Calculated properties

Compound	Space group	System	Theory	Remark	Result
Ni2Co2Ru	R-3m	-	HISS	-	electronic density of states near the Fermi level (within about 0.2 eV) 0.419 states/eV per atom; degree of spin polarisation around EF -40.85 %; maximum local spin moment 1.855 Bohr magnetons
Sn4NiCu	R-3m	-	PBEsol	-	electronic density of states near the Fermi level (within about 0.2 eV) 0.362 states/eV per atom
IrRb4O4	C2/m	-	r2SCANh	-	maximum local spin moment 1.403 Bohr magnetons
CsBrF2	R-3m	-	HSE06	-	calculated bandgap energy 4.8 eV
Ca2LaO2	R-3m	-	rVV10	-	V/N 20 A^3/atom
RhAuO2	P63/mmc	-	PBEsol	-	CBM effective mass 0.54 m_0
wolframite indium tantalate	-	-	GW (G₀W₀@r2SCAN)	-	calculated minimum vertical band gap 5.638 eV
Hg2Li2Fr2Te3Se	C2	-	r2SCAN+D3(BJ)	doubtful: it includes the strain energy of another functional's geometry	E_f -0.9 eV/atom
MgCsRbBrCl3	I4mm	-	HSE06	-	calculated bandgap energy 5.8 eV
TiAl3-type InPd3	-	uniaxial strain ∥ [110]: +0.75%	HSE06	without LO-TO splitting	highest phonon wavenumber at q = 0 (without LO–TO splitting) 199 1/cm
Ca2SSe	R-3m	+1.5% biaxial strain parallel to (0001), zero out-of-plane strain	PET-OMAD-S (machine-learned potential)	-	strain energy per atom 4.098 meV atom⁻¹; mean biaxial stress (tension positive) 1.791 GPa
LiMgAgTe2	I-4m2	-	PBEsol	-	E_f -0.5 eV/atom
AlPd3Ca2	R-3m	-	r²SCAN	-	ρ 6.260 g/cm³; mean nearest-neighbour (NN) spacing 2.738 Å; length of lattice vector a 5.664 Å; unit cell dimension c 12.21 Å; average Al-site bond length (6 nearest neighbors) 2.611 Å
I4BrCl	P1	-	HSE06+D3(BJ)	doubtful	CBM effective mass 1.34 m_0
BiPbO2F	P21/m	uniaxial strain ∥ [001]: +1.5%	r²SCAN	-	first-shell O bond distance (max.) 2.448 Å
Ga3In2P4As	R3m	-	LDA	-	E_f -0.3 eV/atom
yttrium pentaphosphide	P21/m	-	PBEsol	doubtful: the gap is so narrow that the bands may be crossed or inverted	calculated minimum vertical band gap 0.697 eV
Al3In2N5	R3m	P = 20 GPa	CHGNet 0.3.0 (machine-learned potential)	-	V/N 11 A^3/atom
Ag2AuPt	P4mm	-	HSE06	-	calculated bandgap energy 0.0 eV
In2CuPSe2	I-4m2	P = 8 GPa	sX-LDA	-	V/N 22 A^3/atom
platinum dioxide	R-3m	-	optPBE-vdW	-	V/N 13 A^3/atom
GaAu2AgBa	I-4m2	-	LDA	-	E_f -0.4 eV/atom
SnGe	P3m1	P = 3 GPa	PBEsol	-	electronic density of states near the Fermi level (within about 0.2 eV) 0.150 states/eV per atom
aluminum niobate	F-43m	-	PBEsol	without LO-TO splitting	highest phonon wavenumber at q = 0 (without LO–TO splitting) 1029 1/cm